P63mc phase of ZnO incorporating 2.6×10²¹ Mo atoms per cm³ in place of 6.25% of its Zn atoms, periodic neutral dopants, r2SCAN lattice of the undoped material, dopant site symmetry m, SOC not included
functional: TASK on r2SCAN geometries
remark: not checked against measurements; another form is close in energy, and other methods may prefer it; dopant states pin the Fermi level, so the carrier count is an estimate
host-core-aligned shift of the valence band maximum (VBM) with doping: -0.060 eV
Bloch character retained by the valence band edge: 71 %
Mo character of the VBM: 0.4 %
difference in valence band edge energy between spin channels (minority minus majority): 0.019 eV
ΔE_C on doping (host-core aligned): -0.131 eV
conduction-band-edge spectral weight after doping: 60 %

cubic SrTiO₃ (Pm-3m) with Y/(Y+Sr) = 6.25% (1.0×10²¹ cm⁻³), neutral dopants on a regular lattice, r2SCAN cell of the dopant-free crystal, SOC off
functional: DFT (r2SCAN)
remark: not checked against measurements; forms that distort the whole host were lower
host-core-aligned shift of the valence band maximum (VBM) with doping: -0.042 eV
Bloch character retained by the valence band edge: 99 %
Y character of the VBM: 0.1 %
ΔE_C on doping (host-core aligned): 0.061 eV
conduction-band-edge spectral weight after doping: 100 %
CBM weight on Y: 0.4 %

InGaZnO4 (R3m) with B on 6.25% of the Zn sites (7.7×10²⁰ cm⁻³), crystal with Ga and Zn in separate layers, periodic array of neutral dopants, at the undoped r2SCAN lattice, site symmetry m, no spin-orbit coupling
functional: TASK on r2SCAN geometries
remark: not checked against measurements; another form is close in energy, and other methods may prefer it
host-core-aligned shift of the valence band maximum (VBM) with doping: -0.029 eV
Bloch character retained by the valence band edge: 79 %
B character of the VBM: 0.0 %
ΔE_C on doping (host-core aligned): -0.078 eV
conduction-band-edge spectral weight after doping: 98 %
CBM weight on B: 0.3 %

Zn₂SnO₄ (P₄₁₂₂) with 6.25% of the Sn atoms replaced by Sb (7.7×10²⁰ cm⁻³), neutral dopants on a regular lattice, r2SCAN cell of the dopant-free crystal, SOC off
functional: DFT (r2SCAN)
remark: not checked against measurements
host-core-aligned shift of the valence band maximum (VBM) with doping: -0.030 eV
Bloch character retained by the valence band edge: 99 %
Sb character of the VBM: 0.0 %
ΔE_C on doping (host-core aligned): -0.089 eV
conduction-band-edge spectral weight after doping: 99 %
CBM weight on Sb: 3.3 %

β-Ga₂O₃ (space group C2/m) doped with 6.3×10²⁰ cm⁻³ S substituting for 1.11% of the O, periodic neutral dopants, site beside 3 Ga (1 of them tetrahedral), r2SCAN lattice of the undoped material, SOC not included
functional: DFT (r2SCAN)
remark: not checked against measurements
host-core-aligned shift of the valence band maximum (VBM) with doping: -0.045 eV
Bloch character retained by the valence band edge: 80 %
S character of the VBM: 5.1 %
ΔE_C on doping (host-core aligned): 0.057 eV
conduction-band-edge spectral weight after doping: 99 %
CBM weight on S: 0.7 %

P63mc phase of GaN incorporating 1.2×10²¹ Hf atoms per cm³ in place of 2.78% of its Ga atoms, neutral dopants on a regular lattice, r2SCAN cell of the dopant-free crystal, SOC off
functional: LAK on r2SCAN geometries
remark: not checked against measurements
host-core-aligned shift of the valence band maximum (VBM) with doping: -0.072 eV
Bloch character retained by the valence band edge: 92 %
Hf character of the VBM: 0.4 %
ΔE_C on doping (host-core aligned): -0.022 eV
conduction-band-edge spectral weight after doping: 99 %
CBM weight on Hf: 0.7 %

InAlP₂ in space group P-4m2 doped to 6.8×10²⁰ cm⁻³ with S on the P sublattice (3.12% of sites), ordered alloy, neutral dopants in a periodic supercell, undoped r2SCAN lattice parameters, without SOC
functional: DFT (r2SCAN)
remark: not checked against measurements
host-core-aligned shift of the valence band maximum (VBM) with doping: -0.059 eV
Bloch character retained by the valence band edge: 98 %
S character of the VBM: 1.1 %
ΔE_C on doping (host-core aligned): -0.049 eV
conduction-band-edge spectral weight after doping: 93 %
CBM weight on S: 2.7 %

Si (Fd-3m) with S on 0.781% of the Si sites (3.9×10²⁰ cm⁻³), periodic array of neutral dopants, at the undoped r2SCAN lattice, no spin-orbit coupling
functional: DFT (r2SCAN)
remark: not checked against measurements; its carriers are neither clearly free nor bound
host-core-aligned shift of the valence band maximum (VBM) with doping: -0.043 eV
Bloch character retained by the valence band edge: 97 %
S character of the VBM: 0.7 %

diamond-structure Ge (Fd-3m) in which Zn replaces 1.56% of the atoms (N_Zn = 6.8×10²⁰ cm⁻³), periodic arrangement of neutral dopant atoms, undoped bulk r2SCAN cell dimensions, without spin-orbit coupling, E_CBM evaluated at L
functional: LAK on r2SCAN geometries
remark: not checked against measurements
host-core-aligned shift of the valence band maximum (VBM) with doping: 0.220 eV
Bloch character retained by the valence band edge: 89 %
Zn character of the VBM: 4.4 %
ΔE_C on doping (host-core aligned): 0.084 eV
conduction-band-edge spectral weight after doping: 95 %
CBM weight on Zn: 0.4 %

Ge-doped Zn₂SnO₄ (P₄₁₂₂), 6.25% Ge_Zn, 1.5×10²¹ cm⁻³, dopants: neutral and periodic, site neighbors: 4 O, lattice: undoped r2SCAN, site symmetry: 2, SOC: off
functional: HSE06 on r2SCAN geometries
remark: not checked against measurements; another form is close in energy, and other methods may prefer it
host-core-aligned shift of the valence band maximum (VBM) with doping: -0.026 eV
Bloch character retained by the valence band edge: 97 %
Ge character of the VBM: 0.1 %

Se-substituted AlSb (F-43m, 3.12% Se occupancy on the Sb site, 5.4×10²⁰ cm⁻³), periodically repeated neutral impurity, at the pure host's r2SCAN+rVV10 lattice constants, SOC not included
functional: TASK on r2SCAN geometries
remark: not checked against measurements; its carriers are neither clearly free nor bound
host-core-aligned shift of the valence band maximum (VBM) with doping: -0.057 eV
Bloch character retained by the valence band edge: 97 %
Se character of the VBM: 0.7 %

GaP (F-43m) with a substitutional zinc concentration of 1.5×10²¹ cm⁻³ (6.25% of the gallium sublattice), neutral dopants on a regular lattice, r2SCAN cell of the dopant-free crystal, SOC off
functional: LAK on r2SCAN geometries
remark: not checked against measurements
host-core-aligned shift of the valence band maximum (VBM) with doping: 0.156 eV
Bloch character retained by the valence band edge: 96 %
Zn character of the VBM: 3.9 %
ΔE_C on doping (host-core aligned): 0.125 eV
conduction-band-edge spectral weight after doping: 99 %
CBM weight on Zn: 2.0 %

InAs (F-43m) with a substitutional mercury concentration of 1.1×10²¹ cm⁻³ (6.25% of the indium sublattice), periodically repeated neutral impurity, at the pure host's r2SCAN+rVV10 lattice constants, SOC not included
functional: DFT (r2SCAN)
remark: not checked against measurements
host-core-aligned shift of the valence band maximum (VBM) with doping: 0.161 eV
Bloch character retained by the valence band edge: 94 %
Hg character of the VBM: 5.0 %
ΔE_C on doping (host-core aligned): 0.056 eV
conduction-band-edge spectral weight after doping: 100 %
CBM weight on Hg: 2.7 %

nitrogen-doped Si₃Ge (P-4m2) containing 3.8×10²⁰ cm⁻³ of substitutional N_Si (1.04% of that sublattice), ordered alloy, neutral dopant array, 4 Si nearest neighbours, unrelaxed cell (undoped r2SCAN lattice), site symmetry m, SOC off
functional: TASK on r2SCAN geometries
remark: not checked against measurements; another form is close in energy, and other methods may prefer it
host-core-aligned shift of the valence band maximum (VBM) with doping: -0.016 eV
Bloch character retained by the valence band edge: 94 %
N character of the VBM: 1.0 %
difference in valence band edge energy between spin channels (minority minus majority): -0.012 eV
ΔE_C on doping (host-core aligned): 0.006 eV
conduction-band-edge spectral weight after doping: 97 %

substitutionally doped 2H-MoSe₂ (P63/mmc, F on Se, site fraction 6.25%, N_F = 2.0×10²¹ cm⁻³), 3D bulk layered phase, charge-neutral ordered dopants, undoped r2SCAN+rVV10 cell, dopant site with only a mirror plane (m), no spin-orbit
functional: HSE06 on r2SCAN+rVV10 geometries
remark: not checked against measurements; another form is close in energy, and other methods may prefer it
host-core-aligned shift of the valence band maximum (VBM) with doping: -0.050 eV
Bloch character retained by the valence band edge: 94 %
F character of the VBM: 0.5 %
difference in valence band edge energy between spin channels (minority minus majority): 0.051 eV

InGaZnO4 (R3m) with Pb on 6.25% of the Zn sites (7.7×10²⁰ cm⁻³), crystal with Ga and Zn in separate layers, periodic array of neutral dopants, at the undoped r2SCAN lattice, site symmetry m, no spin-orbit coupling
functional: DFT (r2SCAN)
remark: not checked against measurements
host-core-aligned shift of the valence band maximum (VBM) with doping: -0.041 eV
Bloch character retained by the valence band edge: 92 %
Pb character of the VBM: 0.2 %

Ce-doped Zn₂SnO₄ (P₄₁₂₂), 6.25% Ce_Zn, 1.5×10²¹ cm⁻³, dopants: neutral and periodic, site neighbors: 4 O, lattice: undoped r2SCAN, site symmetry: 2, SOC: off
functional: DFT (r2SCAN)
remark: not checked against measurements
host-core-aligned shift of the valence band maximum (VBM) with doping: -0.069 eV
Bloch character retained by the valence band edge: 94 %
Ce character of the VBM: 0.3 %
difference in valence band edge energy between spin channels (minority minus majority): 0.000 eV
ΔE_C on doping (host-core aligned): 0.081 eV
conduction-band-edge spectral weight after doping: 90 %

BAs (F-43m) with a substitutional silicon concentration of 2.3×10²¹ cm⁻³ (6.25% of the boron sublattice), neutral dopants on a regular lattice, r2SCAN cell of the dopant-free crystal, SOC off
functional: DFT (r2SCAN)
remark: not checked against measurements
host-core-aligned shift of the valence band maximum (VBM) with doping: -0.090 eV
Bloch character retained by the valence band edge: 99 %
Si character of the VBM: 2.5 %
ΔE_C on doping (host-core aligned): -0.203 eV
conduction-band-edge spectral weight after doping: 98 %
CBM weight on Si: 6.5 %

P63mc phase of AlN incorporating 3.0×10²¹ Te atoms per cm³ in place of 6.25% of its N atoms, neutral dopants on a regular lattice, r2SCAN cell of the dopant-free crystal, SOC off
functional: LAK on r2SCAN geometries
remark: not checked against measurements; the structure may be peculiar to so small a cell
host-core-aligned shift of the valence band maximum (VBM) with doping: 0.503 eV
Bloch character retained by the valence band edge: 56 %
Te character of the VBM: 30 %
difference in valence band edge energy between spin channels (minority minus majority): 0.020 eV

diamond-structure Ge (Fd-3m) in which Ti replaces 0.781% of the atoms (N_Ti = 3.4×10²⁰ cm⁻³), periodic arrangement of neutral dopant atoms, undoped bulk r2SCAN cell dimensions, without spin-orbit coupling, E_CBM evaluated at L
functional: LAK on r2SCAN geometries
remark: not checked against measurements
host-core-aligned shift of the valence band maximum (VBM) with doping: -0.070 eV
Bloch character retained by the valence band edge: 93 %
Ti character of the VBM: 4.1 %
ΔE_C on doping (host-core aligned): 0.029 eV
conduction-band-edge spectral weight after doping: 94 %
CBM weight on Ti: 0.3 %

Ga-substituted InP (F-43m, 3.12% Ga occupancy on the In site, 6.1×10²⁰ cm⁻³), periodically repeated neutral impurity, at the pure host's r2SCAN+rVV10 lattice constants, SOC not included
functional: LAK on r2SCAN geometries
remark: not checked against measurements
host-core-aligned shift of the valence band maximum (VBM) with doping: -0.005 eV
Bloch character retained by the valence band edge: 99 %
Ga character of the VBM: 0.5 %
ΔE_C on doping (host-core aligned): -0.035 eV
conduction-band-edge spectral weight after doping: 98 %
CBM weight on Ga: 2.4 %

ZnO (space group P63mc) with 1.39% Sr occupancy of the Zn sites (5.9×10²⁰ Sr atoms per cm³), neutral dopants on a regular lattice, r2SCAN cell of the dopant-free crystal, SOC off
functional: TASK on r2SCAN geometries
remark: not checked against measurements
host-core-aligned shift of the valence band maximum (VBM) with doping: 0.009 eV
Bloch character retained by the valence band edge: 96 %
Sr character of the VBM: 0.1 %
ΔE_C on doping (host-core aligned): 0.050 eV
conduction-band-edge spectral weight after doping: 97 %
CBM weight on Sr: 0.3 %

Se-substituted SiGe (F-43m, 1.56% Se occupancy on the Ge site, 3.7×10²⁰ cm⁻³), ordered alloy, neutral dopants in a periodic supercell, undoped r2SCAN lattice parameters, without SOC
functional: DFT (r2SCAN)
remark: not checked against measurements; its carriers are neither clearly free nor bound
host-core-aligned shift of the valence band maximum (VBM) with doping: -0.044 eV
Bloch character retained by the valence band edge: 98 %
Se character of the VBM: 0.7 %

Zn₂SnO₄ (P₄₁₂₂) with 3.12% of the Zn atoms replaced by Mo (7.7×10²⁰ cm⁻³), neutral impurity under periodic boundary conditions, site surrounded by 6 O, cell held at the undoped r2SCAN lattice, without spin-orbit coupling
functional: LAK on r2SCAN geometries
remark: not checked against measurements
host-core-aligned shift of the valence band maximum (VBM) with doping: -0.025 eV
Bloch character retained by the valence band edge: 88 %
Mo character of the VBM: 0.1 %
difference in valence band edge energy between spin channels (minority minus majority): 0.006 eV
ΔE_C on doping (host-core aligned): -0.003 eV
conduction-band-edge spectral weight after doping: 99 %